Computed values

Compound  System  Theory  Remark  ¹¹⁵In NMR quadrupolar coupling parameter C_Q [MHz]
a-InGaZnO₄ obtained at a quenching rate of 270 K ps⁻¹  In atom (bonded to 6 O; 2.46 Å from the defect) at interstitial H (charge +1; as a hydroxyl; nearest metals Ga at 2.3 Å, In at 2.5 Å, Ga at 2.5 Å, Zn at 2.6 Å and Ga at 2.7 Å)  HSE06 on r2SCAN geometries  such values missed their lab check, which had only other elements; a learned potential made the glass  -78